DFT results

| crystal | space group | system | method | remark | result |
|---|---|---|---|---|---|
| rock-salt PbTe | Fm-3m | neutral vacancy on the Pb sublattice (V_Pb), 32-atom cell | HSE06 hybrid DFT | - | net spin magnetic moment per cell 2 μB; maximum local spin moment 0.084 μB |
| β-Si3N4 | - | substitutional C on the N site (C_N) (site 1 of 2), 6.25% C | r2SCAN meta-GGA | - | net spin magnetic moment per cell 1 μB; maximum local spin moment 0.391 μB |
| trigonal MoWSTe3 | P3m1 | substitutional Br on the S site (Br_S), under +2.4% of biaxial strain in the (0001) plane (on the ordered crystal's own axes), 1 in 4 | PW91 | doubtful | net spin magnetic moment per cell 0.004 μB; maximum local spin moment 0.002 μB |
| monoclinic Al2PAs | Cm | neutral vacancy on the As sublattice (V_As), under -3.6% of biaxial strain in the (11-20) plane ({110} on the underlying cubic axes), 36-atom cell | DFT (PBEsol) | doubtful | net spin magnetic moment per cell 0.060 μB; maximum local spin moment 0.004 μB |
| β-Y2Si2O7 | - | substitutional Ti on the Y site (Ti_Y), 1 in 8 | r2SCAN meta-GGA | - | net spin magnetic moment per cell 1 μB; maximum local spin moment 0.734 μB |
| GeCr2SiSe6 | - | neutral Ge-on-Cr antisite defect (Ge_Cr) in a sheet, 30-atom cell | HSE06 hybrid DFT | - | net spin magnetic moment per cell 14 μB; maximum local spin moment 3.200 μB |
| vacancy-ordered double perovskite PtRb2Cl6 | - | neutral vacancy on the Rb sublattice (V_Rb), 36-atom cell | DFT (PBEsol) | doubtful | net spin magnetic moment per cell 0.993 μB |
| monoclinic NbTaY2O8 | C2 | neutral vacancy on the Y sublattice (V_Y) (site 1 of 2), 24-atom cell | DFT (PBEsol) | - | net spin magnetic moment per cell 2.999 μB; maximum local spin moment 0.537 μB |
| trigonal Zn2CdMg3O6 | P3m1 | substitutional Ag on the Mg site (Ag_Mg) (site 3 of 3), 1 in 9 | DFT (PBE) | doubtful: the moment doesn't fit the electron count, so bands are partly filled on this k-mesh | net spin magnetic moment per cell 0.823 μB; maximum local spin moment 0.279 μB |
| trigonal AlGaN2 | P3m1 | neutral native Al interstitial (Al_i), 36-atom cell | AM05 | - | net spin magnetic moment per cell 1 μB; maximum local spin moment 0.317 μB |
| chalcopyrite AlGaP2 | - | neutral P-on-Ga antisite defect (P_Ga), 32-atom cell | PBE+D3(BJ) | doubtful | net spin magnetic moment per cell 0.131 μB; maximum local spin moment 0.019 μB |
| ilmenite-type TiNiO3 | - | substitutional Al on the Ni site (Al_Ni), 1 in 8 | r2SCAN meta-GGA | - | net spin magnetic moment per cell 13 μB; maximum local spin moment 1.586 μB |
| triclinic WK2O4 | P-1 | substitutional vanadium on the W site, 1 in 4 | DFT (PBEsol) | - | net spin magnetic moment per cell 1 μB; maximum local spin moment 0.265 μB |
| Si2GeO6 | C2 | Ag substituting for Ge, 1 in 4 | PBE+D3 | - | net spin magnetic moment per cell 1 μB; maximum local spin moment 0.180 μB |
| VTeSe | - | substitutional Ta on the vanadium site (Ta_V) in a sheet, 25% Ta | HSE06 hybrid DFT | - | net spin magnetic moment per cell 4 μB; maximum local spin moment 1.440 μB |
| PtS-type PtO | - | substitutional Au on the Pt site (Au_Pt), 1 in 16 | SCAN | doubtful | net spin magnetic moment per cell 0.175 μB; maximum local spin moment 0.174 μB |
| Sb6SSe4Te4 | - | substitutional Si on the Sb site (Si_Sb) (site 3 of 4) in a sheet, 16.7% Si | DFT (PBEsol) | doubtful | net spin magnetic moment per cell 0.219 μB; maximum local spin moment 0.033 μB |
| calcite-type FeBO3 | R-3c | neutral native O interstitial (O_i), 40-atom cell | PW91+U | - | net spin magnetic moment per cell 0.000 μB; maximum local spin moment 4.247 μB |
| trigonal Mo2SSe3 | P3m1 | substitutional In on the Mo site (In_Mo) (next to 6 Se), under -0.75% of biaxial strain in the (0001) plane, 12.5% In | PW91 | doubtful | net spin magnetic moment per cell 0.298 μB; maximum local spin moment 0.059 μB |
| K2PtCl4 | P4/mmm | neutral K vacancy, 28-atom cell | r2SCAN meta-GGA | - | net spin magnetic moment per cell 1 μB; maximum local spin moment 0.130 μB |
| monoclinic Mg2GeSiN4 | Pc | substitutional Bi on the Ge site (Bi_Ge), 1 in 4 | DFT (PBEsol) | - | net spin magnetic moment per cell 0.999 μB; maximum local spin moment 0.192 μB |
| monoclinic Ge3SiO8 | P2 | neutral F interstitial (F_i), 24-atom cell | DFT (PBE) | - | net spin magnetic moment per cell 1 μB; maximum local spin moment 0.481 μB |
| orthorhombic MgF2 | Imma | neutral native F interstitial (F_i), 24-atom cell | DFT (PBE) | - | net spin magnetic moment per cell 1 μB; maximum local spin moment 0.449 μB |
| Mo4S5Te3 | P3m1 | V substituting for Mo (site 4 of 4), 1 in 16 | PBE+D3(BJ) | doubtful | net spin magnetic moment per cell 0.163 μB; maximum local spin moment 0.051 μB |